First-principles data

r2SCAN+rVV10 gives a neutral Ga monovacancy (9-fold site) in Zr₃RhGa₅ in P31m, trigonal (27-atom cell, from the pure elements) a defect formation energy of 1.80 eV.

PET-OMat-S (machine-learned potential) predicts that a neutral P-on-As antisite (site 2 of 2) in Ga4PAs3 in P-4m2 (32-atom cell, from the pure elements) has a defect formation energy of -0.15 eV.

r2SCAN+SOC predicts that a neutral Si antisite on the Pt site (7-fold site) in Zr₂Pt₃Si₄ in P2₁/c, monoclinic (36-atom cell, from the pure elements) (remark: doubtful: it includes the strain energy of another functional's geometry) has a defect formation energy of 2.23 eV.

PBEsol gives a neutral Ca vacancy (3-fold site) in Ca2BN in C2/m (24-atom cell, from the pure elements) a defect formation energy of 2.52 eV.

PBEsol predicts that a neutral Sc antisite on the Tl site in Na₂ScTlCl₆ in R3, rhombohedral (40-atom cell, from the pure elements) has a defect formation energy of 0.27 eV.

PET-OMat-S (machine-learned potential) gives a neutral Zr antisite on the Ru site (next to 4 Hf and 4 Zr) in ordered Hf₀.₇₅Zr₀.₂₅Ru in Pmmm, orthorhombic (32-atom cell, from the pure elements) a defect formation energy of 2.77 eV.

r2SCAN+rVV10 predicts that a neutral Yb antisite on the Pt site in half-Heusler YbPtSb (24-atom cell, from the pure elements) has a defect formation energy of 2.58 eV.

PBEsol predicts that a neutral Ag monovacancy (site 3 of 3) in Pd₃Ag₂Al in C2/m, monoclinic (36-atom cell, from the pure elements) has a defect formation energy of 1.48 eV.

BEEF-vdW predicts that neutral interstitial Ag in FrAg₃S₂ in P3̄m1, trigonal (36-atom cell, from the pure elements) (remark: doubtful: it includes the strain energy of another functional's geometry) has a defect formation energy of 1.45 eV.

PET-OMAD-S (machine-learned potential) gives a neutral Pd antisite on the Hf site in HfPd₄In₃ in I4/mmm, tetragonal (32-atom cell, from the pure elements) a defect formation energy of 0.96 eV.

PBEsol gives a neutral Ni antisite on the Pt site (site 1 of 3) in Pt₅NiCu₆ in Immm, orthorhombic (36-atom cell, from the pure elements) a defect formation energy of 0.27 eV.

LDA predicts that a neutral Ga antisite on the Bi site in Ga₂BiSbO₈ in Cmmm, orthorhombic (48-atom cell, from the pure elements) (remark: doubtful: it includes the strain energy of another functional's geometry) has a defect formation energy of 0.71 eV.